Simulation summary

adsorbate-free Mo(110), surface Mo atom (bonded to H and 10 Mo, and to Si of the adsorbate; 0.1 Å above the adsorbate-free surface's top heavy atom; one of 5 alike) beside reacted trisilylamine (split into H7NSi3 (on Mo) and 2 × H (on Mo)), coverage = 0.89/nm2 by r2SCAN+rVV10 (remark: other products may be lower) -> length of the Mo–H bond 1.92 Å, minimum Mo–Mo bond length 2.67 Å, length of the longest molybdenum–molybdenum bond 3.17 Å, distance from surface Mo to the bonded Si atom of the adsorbate 2.56 Å